{"formula": "In2PdNi", "sg": "Pmm2, No. 25", "xc": "SevenNet-0 (machine-learned potential)", "maximum phonon frequency at Γ (simulation cell) [1/cm]": 190.4, "relative energy E_rel (reference: Pmmm ordering) [meV atom⁻¹]": 0.401}
{"formula": "TiLi2F6", "sg": "P42/mnm, No. 136", "case": "at p = 9 GPa", "xc": "M08-HX", "calculated minimum direct band gap [eV]": 10.86}
{"formula": "In2MgS4", "sg": "R-3m, No. 166", "xc": "vdW-DF3-opt2", "frequency of the lowest Γ-point optical mode (negative values denote imaginary frequencies) [1/cm]": 31.30}
{"formula": "Rb2VI5Br", "sg": "I4mm", "xc": "SevenNet-0 (machine-learned potential)", "remark": "doubtful: it relaxed to a cell whose proportions differ from the given one's by over 8%", "ΔEf [eV per atom]": -1.12}
{"formula": "CuNi5", "sg": "P-6m2, No. 187", "case": "under biaxial strain of -1.5% in the (0001) plane", "xc": "DFT-HSE06", "total magnetic moment per atom [μB per atom]": 0.72}
{"formula": "W3CAs", "sg": "Cmcm, No. 63", "xc": "DFT-HSE06", "ΔEf [eV per atom]": 0.22}
{"formula": "IrRuMoO6", "sg": "P3m1, No. 156", "xc": "MS1", "remark": "doubtful: it includes the strain energy of another functional's geometry", "ΔEf [eV per atom]": -1.02}
{"formula": "Sn4CuAg2Ni", "sg": "C2/m, No. 12", "xc": "DFT-r2SCAN", "⟨d⟩ from the Ag site to its 8 NNs [angstrom]": 2.841}
{"formula": "Pb2Cd3SeTe4", "sg": "I4mm", "case": "at 6 GPa", "xc": "DFT-HSE06", "electronic density of states near the Fermi level (within about 0.2 eV) [states/eV per atom]": 0.119}
{"formula": "ZnMgSe2", "sg": "I-42d, No. 122", "xc": "WC", "atomic volume [Å3/atom]": 25.0}
{"formula": "Ba3ZrTi2O9", "sg": "Cmmm", "case": "at 6 GPa", "xc": "LAK", "calculated minimum direct band gap [eV]": 2.752}
{"formula": "Sc2S3", "sg": "Fddd", "case": "+2.4% biaxial strain in the (001) plane, other dimensions held", "xc": "r2SCAN+D3(BJ)", "hole eff. mass (directional harmonic avg.) [m_e]": 0.458, "strain-induced change in total energy [meV atom⁻¹]": 10.91, "mean in-plane stress σ∥ (positive = tensile) [GPa]": 3.298}